{"compound": "bare monoclinic HfO2(-111)", "system": "surface Hf atom (bonded to 6 O, and to F of the adsorbate; 1.1 Å below the adsorbate-free surface's top heavy atom) beside intact adsorbed ClF3, coverage 0.76 per nm²", "method": "r2SCAN ΔSCF on r2SCAN+rVV10 geometries", "remark": "its lab check passed, but had no case like this; at best metastable, as a reacted form is lower; less sure for a transition metal in a compound", "Hf 4f7/2 relative binding energy (substrate line set to zero) [eV]": 0.28, "initial-state term of ΔEB(Hf 4f7/2) relative to the substrate line [eV]": 0.16, "Hf 4f7/2 XPS shift due to final-state effects, measured from the substrate's own peak [eV]": 0.12}